Simulation summary

Na₃NpO₄ (Fmmm, orthorhombic) by r2SCANh -> theoretical gap between filled and empty levels 0.116 eV, largest spin moment on one atom 1.774 μB
(112̄0)-oriented Hf₂ZnC surface (R3̄m, rhombohedral), 9.7 Å thick layer by MS-B86bl -> density of states within about 0.2 eV of the Fermi level 0.632 states/eV per atom
Sr₃Al₂SnO₉ (P3̄m1, trigonal), neutral aluminum vacancy, 45 atoms/cell by HLE17 -> density of states within about 0.4 eV of the Fermi level 0.714 states/eV per atom
MoO3-II (P21/m), Si substituting for Mo, 1 in 8 by optB88-vdW -> net spin moment of the cell 2 μB, largest spin moment on one atom 1.161 μB
SrPtSb (P-6m2) by rev-vdW-DF2 -> theoretical band gap 0.00 eV
Cs₄HClBr₂ (P2/m, monoclinic), neutral hydrogen vacancy, 32 atoms/cell by DFT-LDA -> theoretical widest gap near the Fermi level 2.104 eV, theoretical gap between filled and empty levels 0.177 eV
Sr₂LaLuF₁₀ (C2, monoclinic) by SevenNet-0 (machine-learned potential) -> highest zone-centre vibration of the computed cell 422.9 cm⁻¹
TaNbCAs (P-6m2), Ga substituting for As (next to 6 Nb), 1 in 8 by HSE06 hybrid DFT -> substitution energy 0.71 eV
RuWO5 (Pmma), (110) surface, 6.7 Å film by N12 -> work function 5.38 eV
CaCuAl (P31m, trigonal), zinc substituting for aluminum, on 1 of 9 sublattice sites by r2SCAN meta-GGA -> lattice constant a 7.012 Å, lattice constant c 4.184 Å, mean distance from the doped site to its 6 nearest neighbours 2.780 Å, change in volume per atom -0.135 %
OsHBr₂Cl₄ (C2/m, monoclinic) by HSE06+D3 -> theoretical band gap 1.88 eV
ordered Hg₀.₂₅Zn₀.₇₅O (Pmn2₁, orthorhombic), bismuth substituting for mercury, on 1 of 4 sublattice sites by r2SCAN meta-GGA -> lattice constant a 6.713 Å, lattice constant b 5.801 Å, lattice constant c 5.442 Å, mean distance from the doped site to its 4 nearest neighbours 2.273 Å, change in volume per atom 1.518 %
Cu2GeS3 (Fdd2), (010) surface, 16.7 Å film by DFT (PBEsol) -> surface energy 0.48 J/m2
Ga₄BP₄Sb, film with its surfaces parallel to the (112̄0) planes, ~8 Å thick, indexed on the ordered crystal's axes, outermost P replaced by As by HISS -> ionization potential 5.25 eV
Na2MnGeO4 (Pc), neutral Mn vacancy, 32-atom cell by r2SCAN+rVV10 -> net spin moment of the cell 13 μB, largest spin moment on one atom 4.170 μB
(100)-oriented Sr₂HfS₄ surface (Pbam, orthorhombic), 18.2 Å thick layer by optPBE-vdW (remark: doubtful: it includes the strain energy of another functional's geometry) -> surface energy 0.97 J/m2
MgAuIn (F-43m) by DFT (PBEsol) (remark: without LO-TO splitting) -> highest zone-center phonon 208 cm-1
Mo₂VSnS₈ (Imm2, orthorhombic) by r2SCAN+D3(BJ) -> volume 18.9 Å³/atom
(110)-oriented Fe₈Ga surface (I4/mmm, tetragonal), 17.9 Å thick layer by DFT (PBEsol) -> work function 5.07 eV
Hg₂Zn₂Se₃Te (R3m, rhombohedral), neutral zinc vacancy (site 2 of 2), 32 atoms/cell by vdW-DF2 -> theoretical gap between filled and empty levels 0.000 eV
(110)-oriented TiNb₂C₂ surface (C2/c, monoclinic), 8.9 Å thick layer by DFT (PBEsol) -> surface energy 3.43 J/m2
Ag₄Cu₃Al (P3m1, trigonal), zinc substituting for aluminum, on 1 of 4 sublattice sites by DFT (PBEsol) -> substitution energy 0.03 eV
(100)-oriented Y₄ZnGa₃ surface (Imm2, orthorhombic), 6.0 Å thick layer by BEEF-vdW -> density of states within about 0.2 eV of the Fermi level 1.218 states/eV per atom
YSc₂Rh₃ (P4/mmm, tetragonal) by DFT (PBEsol) -> density of states within about 0.4 eV of the Fermi level 0.449 states/eV per atom